Calculated properties

melt-quenched amorphous InGaZnO₄ (quench rate 3 K/ps), O atom (bonded to 1 In, 1 Ga and 2 Zn; 3.09 Å from the defect) at an O vacancy holding one H (charge +1; as H on metal; the missing O was bonded to 1 Ga and 3 Zn; nearest metals Ga at 1.8 Å, Zn at 1.9 Å, Zn at 2.9 Å, Zn at 3.1 Å and Ga at 3.3 Å) by r2SCAN (remark: such values missed their lab check; a learned potential made the glass; includes a lasting rearrangement of the glass) -> ¹⁷O C_Q 2.61 MHz, asymmetry η_Q of the quadrupole coupling tensor 0.58